Calculated properties

AgCuAl2Se4 (space group I-4)
functional: PBE+D3(BJ)
electron effective mass m*: 0.12 m_e

HfCoNiSi2 (space group I-4m2), +1.5% uniaxial strain along [001]
functional: MACE-MPA-0 (machine-learned potential)
strain energy per atom: 1.620 meV per atom
σ_uniaxial (tensile > 0): 2.561 GPa

Mg4SSeTe2 (space group P-42m), +0.5% equibiaxial strain in (001)
functional: DFT (LDA)
calculated band gap E_g: 1.7 eV

In2Ga5As2Sb5 (space group Cm), +0.5% biaxial strain in the (100) plane
functional: DFT (PBEsol)
calculated band gap E_g: 0.0 eV

HfTiNi2Si4 (space group Pm), under uniaxial strain of -2% in the [100] direction
functional: DFT (PBE)
maximum first-shell bond length around hafnium: 3.007 angstrom
mean strain normal to the load axis: 0.761 %

Na4MnN2S (space group P4/mmm)
functional: DFT (PBEsol)
electronic DOS in a window of about ±0.2 eV centered on the Fermi energy: 0.233 states/eV per atom

BaSrTi2O6 (space group P4/mmm)
functional: DFT (PBE)
formation energy: -3.1 eV atom⁻¹

Hf3Si3N8 (space group R3), under uniaxial strain of +0.75% in the [0001] direction
functional: DFT (PBE)
calculated minimum direct band gap: 2.760 eV

ScAlN2 (space group P-6m2), +4.5% [1-100]/[0001] shear strain
functional: DFT (LDA)
calculated minimum direct band gap: 1.853 eV

Nb4Pd3P8 (space group P-4m2), 3 GPa
functional: DFT (PBE)
a-axis lattice constant: 3.573 angstrom
lattice constant c: 17.76 angstrom
ρ: 6.873 g/cm³
mean nearest-neighbor separation: 2.500 angstrom
minimum first-shell distance around P: 2.374 angstrom
maximum first-shell bond length around phosphorus: 2.692 angstrom

Sr2RuZrO6 (space group I4/m)
functional: MACE-MPA-0 (machine-learned potential)
average volume per atom: 13 Å³/atom

Zn5SSe3Te (space group Imm2), -1.6% equibiaxial strain in (001)
functional: DFT (LDA)
calculated band gap E_g: 0.7 eV

Pd2Ni2GeSi3 (space group Pm), +1% equibiaxial strain in (001)
functional: SevenNet-l3i5 (machine-learned potential)
strain energy per atom: 1.292 meV per atom
average in-plane stress (tensile positive): 1.460 GPa

ZnSiN2 (space group P2_1/c), -0.5% equibiaxial strain in (001)
functional: PBE+U
remark: doubtful
hole effective mass (harmonic mean over directions): 1.152 m_e

SrHfMn2Ga10 (space group Pmmm), -1.2% equibiaxial strain in (001)
functional: DFT (PBEsol)
electronic DOS in a window of about ±0.4 eV centered on the Fermi energy: 0.594 states/eV per atom

rock-salt ScN, +1.5% equibiaxial strain in (001)
functional: PW91
electronic DOS in a window of about ±0.2 eV centered on the Fermi energy: 0.020 states/eV per atom

Ag4AuNiSn2 (space group P-4m2)
functional: PET-OMat-S (machine-learned potential)
average volume per atom: 18 Å³/atom

rock-salt CdSe, under uniaxial strain of +3.6% in the [111] direction
functional: LDA (VWN)
mean magnitude of the group velocity on the Fermi surface: 4.473 10⁵ m/s

CdHgS2 (space group Pmm2), -2% equibiaxial strain in (100)
functional: DFT (PBE)
average volume per atom: 26 Å³/atom

CdS (space group P6_3mc)
functional: DFT (r2SCAN)
ρ: 4.724 g/cm³
mean nearest-neighbor separation: 2.545 angstrom
a-axis lattice constant: 4.160 angstrom
lattice constant c: 13.55 angstrom
avg. NN distance at the Cd site (4 neighbors): 2.546 angstrom
measured: CdS (greenockite, P63mc): density = 4.8 g/cm³ (specific gravity of mineral)

GaTe, sheet, +1.5% biaxial strain in its plane
functional: DFT (PBEsol)
remark: without LO-TO splitting
maximum zone-center phonon frequency (no LO-TO splitting): 284 1/cm

IrNiSi (space group F-43m), on the lattice of CoNiSi
functional: DFT (r2SCAN)
electronic DOS in a window of about ±0.2 eV centered on the Fermi energy: 0.649 states/eV per atom
mean magnitude of the group velocity on the Fermi surface: 4.245 10⁵ m/s
elastic stiffness c11: 351.0 GPa
elastic stiffness c12: 319.4 GPa
elastic stiffness c44: -33.24 GPa
maximum spin magnetic moment on a single atom: 0.000 Bohr magnetons

Fe4N (space group Pm-3m), FM
functional: PW91
electronic DOS in a window of about ±0.2 eV centered on the Fermi energy: 0.874 states/eV per atom
spin polarisation near the Fermi level: -66.89 %
maximum spin magnetic moment on a single atom: 2.958 Bohr magnetons
measured: Fe4N (Pm-3m): ordered moment = 2 μB (for Fe, face-centre site)

Au
functional: DFT (PBEsol)
Debye temperature derived from elastic moduli: 148.7 K
measured: Debye temperature = 165 K (fcc, 0 K, calorimetric)